DFT results

| crystal | space group | system | theory | surface energy [J m⁻²] |
|---|---|---|---|---|
| Sn$_{2}$PbSe$_{2}$Te | P3m1 | (11$\bar{2}$0) surface plane, d$_{slab}$ = 4.3 Å | PBEsol | 0.25 |